Q: What does r2SCAN + spin-orbit coupling give for holes in monoclinic Y2O3 in C2/m?
A: The absolute Seebeck coefficient S(T = 900 K) at doping level N = 1e+18 cm⁻³ is 858 μV/K, the absolute Seebeck coefficient S(T = 900 K) at doping level N = 1e+19 cm⁻³ is 660 μV/K, the absolute Seebeck coefficient S(T = 900 K) at doping level N = 1e+20 cm⁻³ is 462 μV/K and the absolute Seebeck coefficient S(T = 900 K) at doping level N = 1e+21 cm⁻³ is 266 μV/K.